Calculated properties

* pristine Ru(0001), reaction Ta(NtBu)(NMe2)3 → C10H26N4Ta* + H* (by C-H scission; Ta(NtBu)(NMe2)3 = (tert-butylimido)tris(dimethylamido)tantalum) at a full inhibitor layer of (dimethylamino)trimethylsilane (bound by SiMe3(NMe2) → SiC5H14N* + ½ H2; 1.9 per nm²), surface cell area 1.57 nm²: rev-vdW-DF2//r²SCAN+rVV10 (remark: not checked against measurements; the inhibitors move aside, over an unknown barrier) reaction energy (from the separated reactants to the adsorbed products) 0.40 eV
* amorphous In-Ga-Zn-O (In:Ga:Zn = 3:1:1), O atom (bonded to 3 In; 3.23 Å from the defect) at an O vacancy holding one H (charge -1; as H on metal; the missing O was bonded to 3 In and 1 Ga; nearest metals Ga at 1.7 Å, In at 2.4 Å, In at 2.6 Å, In at 2.9 Å and In at 3.4 Å): HSE06 on r²SCAN geometries (remark: such values missed their lab check; a learned potential made the glass; it may ionize in a larger cell; metals trap two of the electrons, and in HSE06 such forms are almost never as stable as charge +1; includes a lasting rearrangement of the glass) quadrupole coupling C_Q of ¹⁷O 5.10 MHz
* Ga1 N1, interstitial Fe atom (Fe$_\text{i}$), charge +3, spin 5/2, about C3v symmetry, nucleus: Fe with 3 N at 1.94 Å and 6 Ga at 2.43 to 2.54 Å, part of the defect and with the most spin: HSE06 hybrid DFT (remark: transition-metal guests' couplings missed their lab check; the orbital term is left out, and may be large) principal ⁵⁷Fe hyperfine value (smallest in size) -13.5 MHz, principal ⁵⁷Fe hyperfine value (middle in size) -13.5 MHz, principal ⁵⁷Fe hyperfine value (largest in size) -14.9 MHz, core-polarization part of the isotropic ⁵⁷Fe hyperfine coupling -25.3 MHz
* decomposition of adsorbed SiH$_{2}$Br to adsorbed SiHBr and adsorbed H on silicon-terminated TiSi(210) (indexed with b < c < a): harmonic transition-state theory on optB88-vdW//rev-vdW-DF2 (remark: the same calculation in rev-vdW-DF2 missed its lab check on barriers) log10 of the forward rate constant in s⁻¹ (200 °C) 9.2, log10 of the forward rate constant in s⁻¹ (300 °C) 9.9, log10 of the forward rate constant in s⁻¹ (400 °C) 10.4, log10 of the backward rate constant in s⁻¹ (300 °C, per site at unit coverages) 11.0
* short-circuited capacitor of tetragonal P4mm BaTiO$_{3}$(001) with VN(001) electrodes, 17 cation planes thick, ending in TiO2, rock-salt VN strained to fit the film, abrupt single-domain model: spin-polarized r²SCAN+rVV10 on geometries relaxed without spin (remark: the same calculation in r2SCAN+rVV10 missed its lab check; carriers spilled into the film in r2SCAN+rVV10, so barriers and fields reflect a pinned band edge, not the interface; includes any change in the interface's bonding) change in the electron barrier on polarization switching (pointing away from the electrode minus toward it) 0.11 eV
* Si(100)-(2×1), with one F on each dimer atom, etch step (*Si)2(*SiF)CF + HF(g) → (*Si)(*SiF)CHF + *SiF (HF breaking the C-Si back bond; C in place of the reacting Si atom), 1.18 nm² cell: HSE06-D3(BJ)//r²SCAN+rVV10 with a ωB97M-V cluster correction (remark: r2SCAN+rVV10 missed its lab check on barriers) activation barrier (from the adsorbed state) 1.95 eV, transition-state energy (relative to the separated reactants) 1.60 eV, reverse barrier 2.52 eV
* substitutional tungsten (W_Ga) near the interface in an amorphous Al$_{2}$O$_{3}$-on-InGa$_{3}$Zn$_{2}$O$_{8}$ stack, both layers amorphous, 0.6 Å into the a-InGa$_{3}$Zn$_{2}$O$_{8}$ from interface 1: TASK (remark: one site in one model; shallow levels aren't counted; includes a wider rearrangement of the stack) stable charge with the Fermi level at the VBM of amorphous InGa3Zn2O8 3 e, stable charge with the Fermi level at the CBM of amorphous InGa3Zn2O8 1 e
* reactant-side complex (gas-phase ligand exchange, TaF$_{5}$ + SiH(CH$_{3}$)$_{3}$ → TaHF$_{4}$ + SiF(CH$_{3}$)$_{3}$), calculated as a singlet: PW6B95-D3(BJ)//ωB97X-D3(BJ) (remark: not checked against measurements) enthalpy at 298 K relative to the separated reactants -46.7 kJ/mol
* Si-terminated hexagonal MoSi$_{2}$(10$\bar{1}$1) with one Mo atom 1.7 Å below the surface replaced by Cl, Cl moves off-site on relaxation: r²SCAN+rVV10 on rescaled rev-vdW-DF2 geometries (remark: the same calculation in rev-vdW-DF2 missed its lab check on pure metals; a host atom moved far off its site; metastable, as a structure with a displaced host atom lies lower; reference state: a host atom moved far off its site) segregation energy (from the like site 4.6 Å deep, negative if this site is favored) -3.80 eV
* m-phase ZrO$_{2}$ (P21/c) containing magnesium at 3.12% and niobium at 6.25% of all cations, no applied stress, one SQS realization with cell contents Zr$_{29}$Nb$_{2}$MgO$_{64}$: r2SCAN meta-GGA (remark: not checked against measurements) mean optical permittivity 4.91
* amorphous In-Ga-Zn-O (In:Ga:Zn = 2:1:1), O atom (neighbours Ga at 1.91 Å (which has 5 O), In at 2.05 Å (5 O), In at 2.25 Å (6 O), In at 2.36 Å (6 O)), quenched, defect-free, sample ID 3, 1 eV broadening applied, energy calibrant: measured ZnO peak: LAK with a full core hole on r²SCAN geometries (remark: not checked against measurements; a learned potential made the glass) peak cross-section of the O K-edge absorption (1st of 4 peaks) 0.70 Mb, peak cross-section of the O K-edge absorption (2nd of 4 peaks) 0.66 Mb, peak cross-section of the O K-edge absorption (3rd of 4 peaks) 0.87 Mb, peak cross-section of the O K-edge absorption (4th of 4 peaks) 0.39 Mb
* amorphous InGaZnO4 of low density (5.24 g/cm³), In atom (bonded to 5 O; to 4 O without the defect; 3.27 Å from the defect) at an O vacancy holding one H (charge +1; as H on metal; the missing O was bonded to 1 In, 1 Ga and 1 Zn; nearest metals Ga at 1.5 Å, Zn at 2.4 Å, In at 3.3 Å, Zn at 3.4 Å and Zn at 3.4 Å): HSE06 on r²SCAN geometries (remark: such values missed their lab check, which had only other elements; a learned potential made the glass) quadrupole coupling C_Q of ¹¹⁵In 276 MHz
* methylated amorphous SiO$_{2}$ with 2.8 Si-CH$_{3}$/nm² and 1.4 OH/nm² (model of SiOCH), reaction O-H* + Ru(cymene)(chd) → O-Ru(chd)(cymene·H)* (Ru(cymene)(chd) = (1,3-cyclohexadiene)(p-cymene)ruthenium), surface cell area 1.45 nm²: ωB97M-V//r²SCAN+rVV10 (remark: r2SCAN+rVV10 missed its lab check on barriers; a lower path may exist; one patch of a glass that a learned potential made; the slab may have a lower form) activation barrier (from the adsorbed state) 2.11 eV, transition-state energy (relative to the separated reactants) 1.03 eV
* polar o-phase (Pca21) ZrO$_{2}$ (001) film with 6 layers of metal ions and vacuum on both sides, polar axis along c, 1×2 supercell (53 Å²) with 2 OH⁻ adsorbed on the positive surface and 2 H⁺ on the negative, 1 Ti substituting for Zr in the negative surface's outermost cation layer: r²SCAN+rVV10 (remark: not checked against measurements; sensitive to the arrangement of H; the k-mesh can miss a band edge) ionisation energy (polarization's positive face) 6.82 eV, ionisation energy (polarization's negative face) 5.93 eV, electron affinity (polarization's positive face) 3.05 eV, electron affinity (polarization's negative face) 2.16 eV, computed band gap (counting any surface states) 3.76 eV
* reaction MoH(EtCp)2* → MoH(EtCp)* + (EtCp)* on Mo(110): optB88-vdW//rev-vdW-DF2 (remark: the same calculation in rev-vdW-DF2 missed its lab check) activation barrier from the adsorbed reactant 0.19 eV
* polar o-phase (Pca21) HfO$_{2}$ (011) film with 4 layers of metal ions and vacuum on both sides, polar c axis, bare surfaces: r²SCAN+rVV10 (remark: the same calculation in HSE06 missed its lab check; it may have no barrier to the lower form; only metastable; the k-mesh can miss a band edge) ionisation energy (from the bulk band edge, polarization's positive face) 6.29 eV, ionisation energy (from the bulk band edge, polarization's negative face) 6.97 eV
* amorphous In-Ga-Zn-O (In:Ga:Zn = 4:1:1), O atom (bonded to 3 In and 1 Ga; 3.52 Å from the defect) at interstitial H (charge -1; as H on metal; nearest metals In at 1.9 Å, In at 2.2 Å, In at 2.5 Å, In at 2.6 Å and Zn at 3.2 Å): LAK on r²SCAN geometries (remark: such values missed their lab check; a learned potential made the glass; usually not the lowest form at this charge; includes a lasting rearrangement of the glass) quadrupole coupling C_Q of ¹⁷O 2.08 MHz
* H-covered Si(001)-2×1, reaction SiH3CH3(g) + H* → SiH2CH3* + H2(g) (exchange with a surface group; the two bonds swap partners) at a surface Ge atom next to Ge, 2.36 nm² cell: r²SCAN+rVV10 zero-point correction to the activation barrier (from the adsorbed state) -0.04 eV, zero-point correction to the transition-state energy (relative to the separated reactants) -0.01 eV, zero-point correction to the adsorption energy before reaction 0.03 eV, zero-point correction to the reaction energy (from the separated reactants to the separated products) -0.11 eV
* non-polar orthorhombic (Pbcn) HfO2 with Al on 3.12% of the cation sites, Sc on 3.12% of the cation sites and compensating vacancies on 1.56% of the O sites, stress-free, one quasi-random Hf30AlScO63 cell: r2SCAN meta-GGA (remark: not checked against measurements) shortest edge of the pseudocubic cell 4.902 Å, middle edge of the pseudocubic cell 5.210 Å, longest edge of the pseudocubic cell 5.717 Å
* gaseous Rh(PH3), name: (phosphine)rhodium: binary-encounter-Bethe (BEB) theory on Hartree-Fock orbitals with an ωB97M-V threshold (remark: not checked against measurements; Hartree-Fock's electronic state may differ from DFT's) peak total electron-impact ionization cross section 11.6 Å², electron energy at the peak of the ionization cross section 68 eV
* gas-phase DI channel e⁻ + CH$_{2}$OH → 2e⁻ + HCHO⁺ + H, parent molecule: hydroxymethyl radical: r²SCAN-D4//ωB97X-D3(BJ) (remark: not checked against measurements) thermochemical threshold energy at 0 K 12.01 eV
* (010) surface of fluorinated β-Ga$_{2}$O$_{3}$, 11.6 F atoms/nm², reaction Ga(SCH3)3* → Ga vacancy + Ga(SCH3)3(g) at a top Ga atom (originally bonded to 3 F and 2 O), 1.37 nm² supercell: RPBE//r²SCAN+rVV10 (remark: not checked against measurements; a state may be metastable; the surface is metastable, as it has a lower form) desorption energy of the etch product 1.39 eV
* O vacancy filled by one H in amorphous In-Ga-Zn oxide, In:Ga:Zn atomic ratio 1:2:1, per-site values, averaged: HSE06 (relaxed in HSE06) + transition-state theory with r²SCAN prefactors (remark: a learned potential made the glass; not checked against measurements; in r2SCAN it would probably ionise first at some sites) log10 of the lowest-barrier hop's rate per second (charge +1, from H on metal to a hydroxyl, at 100 °C) -2.9, log10 of the lowest-barrier hop's rate per second (charge +1, from H on metal to a hydroxyl, at 250 °C) 1.7, log10 of the lowest-barrier hop's rate per second (charge +1, from H on metal to a hydroxyl, at 400 °C) 4.3
* h-BN (P6$_{3}$/mmc), Zr at the B position (ZrB): HSE06 hybrid DFT distance from the Zr atom to its nearest neighbour, N (charge +1) 1.94 Å, displacement of the Zr atom from the lattice site (charge +1) 1.07 Å, distance from the Zr atom to its nearest neighbour, N (charge 0) 1.99 Å, displacement of the Zr atom from the lattice site (charge 0) 1.17 Å, distance from the Zr atom to its nearest neighbour, N (charge -1) 2.04 Å, displacement of the Zr atom from the lattice site (charge -1) 1.23 Å